DFT results

According to PBEsol on HSE06 geometries, the (Mg_{C}–H_{i}) defect complex in C (space group No. 227) (charge 0, spin 1/2, about Cs symmetry, nucleus: C with 3 C at 1.46 to 1.53 Å and 1 Mg at 1.80 Å, with the most spin, mean of 2 alike) has a ¹³C isotropic hyperfine parameter a_iso of 24.6 MHz, an anisotropic ¹³C HFC A_aniso (A∥ = A_iso + 2A_aniso) of 33.6 MHz and a spin density integrated over the atom's Voronoi cell of 0.272 electrons.
At the HSE06 hybrid DFT level, the Pt_{Si} defect in 4H-SiC (4H polytype, charge -1, spin 3/2, on the hexagonal site of Si, about C3v symmetry, nucleus: C with 3 Si at 1.84 Å and 1 Pt at 2.09 Å, 2.09 Å from the atom with the most spin) shows a ¹³C isotropic hyperfine parameter a_iso of 13.1 MHz, an anisotropic ¹³C HFC A_aniso (A∥ = A_iso + 2A_aniso) of 6.13 MHz, a spin density integrated over the atom's Voronoi cell of 0.256 electrons, a PAW-sphere s spin population of the atom of 0.009 electrons and a PAW-sphere p spin population of the atom of 0.115 electrons.
According to DD-PBE0 on HSE06 geometries, the (C_{N}–C_{N}) defect complex in Si2N2O (space group No. 36) (charge -1, spin 1/2, about C1 symmetry, nucleus: C with 3 Si at 1.78 to 1.80 Å, part of the defect and with the most spin) has a ¹³C isotropic hyperfine parameter a_iso of 48.7 MHz, an anisotropic ¹³C HFC A_aniso (A∥ = A_iso + 2A_aniso) of 59.1 MHz and a spin density integrated over the atom's Voronoi cell of 0.684 electrons.